Simulation summary

Compound & System & Method & Remark & Change in atomic-sphere s occupancy Δn$_{s}$ (same atom, with the defect minus without) \\
\hline
amorphous InGaZnO_x (In/Ga/Zn molar ratio 2/3/1) & Zn atom (with a share of the trapped electrons; neighbours O at 2.00, 2.01 and 2.13 Å; nearest metal Ga at 2.45 Å; 1.63 Å from the defect) at an O vacancy (charge 0; the missing O was bonded to 2 In, 1 Ga and 1 Zn; nearest metals Zn at 1.6 Å, Ga at 1.7 Å, In at 2.4 Å, In at 2.6 Å and In at 3.5 Å) & DFT-r2SCAN & a learned potential made the glass & 0.09 \\
amorphous In-Ga oxide (In:Ga = 1:1) & In atom (with a share of the trapped electrons; neighbours O at 2.11, 2.15, 2.15, 2.26 and 2.47 Å; nearest metal Ga at 3.06 Å; 2.13 Å from the defect) at an O vacancy (charge 0; the missing O was bonded to 3 In and 1 Ga; nearest metals Ga at 1.6 Å, In at 2.1 Å, In at 2.3 Å, In at 2.6 Å and In at 3.2 Å) & DFT-r2SCAN & a learned potential made the glass & 0.05 \\